DFT results

monoclinic HfO2 (P21/c), Mg on Hf's site, charge -1, spin 1/2, about C1 symmetry, nucleus: Hf with 7 O at 2.03 to 2.22 Å, 2.16 Å from the atom with the most spin by DD-PBE0 on HSE06 geometries (remark: this charge is never the stable one; the isotropic part lacks core polarization) => isotropic ¹⁷⁷Hf hyperfine coupling a -19.0 MHz, axial ¹⁷⁷Hf hyperfine coupling b (A∥ = a + 2b) -0.84 MHz